Computed values

[PET-MAD-S 1.6 (machine-learned potential)] InTe₂ (indium telluride) in #164, (001)-plane biaxial strain: -2%: volume = 30.1 Å³ per atom
[GGA-PBEsol] Ni₂GeSi in #31, at the lattice parameters of Pd₂GeSi: mean distance to the nearest neighbour = 2.413 Å, mean distance from the Ni site to its 10 nearest neighbours = 2.692 Å
[GGA-PBEsol] Bi2S3, sheet, on the lattice of Bi2Se3 (remark: doubtful): hole mass (harmonic mean over directions) = 0.773 m_e
[PBE+D3(BJ)] GeSSe in #156: volume = 20.8 Å³ per atom